## YCuIn4 (Cmcm)
r²SCAN results
real permittivity ε′ at 633 nm: -12
Im(ε) at 633 nm: 30

## ordered Hf0.5Zr0.5O2 (I41md)
r²SCAN results
rigidity modulus: 103 GPa
modulus of elasticity: 268 GPa
Poisson's ratio: 0.30
theoretical density: 7.27 g/cc
B: 216 GPa
universal elastic anisotropy index: 1.8

## LaRh5Si2 (Immm)
r²SCAN results
free-carrier plasma energy without interband screening: 3.83 eV
lowest unscreened intraband plasma energy over electric-field directions: 3.38 eV
lowest volume plasmon energy Ep: 20.37 eV
−Re(ε)/Im(ε) at a wavelength of 633 nm: 0.15
absorptance averaged over the solar spectrum in the opaque limit: 38 %
luminous transmittance of a 10 nm thick film: 21 %

## Ag2GaTeSe4 (P1)
r2SCAN+rVV10 results
free-carrier plasma energy without interband screening: 1.76 eV
lowest unscreened intraband plasma energy over electric-field directions: 1.18 eV
lowest volume plasmon energy Ep: 16.12 eV
interband transition threshold: 0.35 eV
absorptance averaged over the solar spectrum in the opaque limit: 65 %
luminous transmittance of a 10 nm thick film: 34 %